Simulation summary

| crystal | space group | system | functional | remark | result |
|---|---|---|---|---|---|
| monoclinic NaLi3Nb4O12 | C2 | - | PBEsol | - | static dielectric constant 18.7 |
| rhombohedral Pd4Al3Si | R3 | neutral Al_Si, 32-atom supercell | PBE | doubtful | density of states within about 0.4 eV of the Fermi level 0.174 states/eV per atom |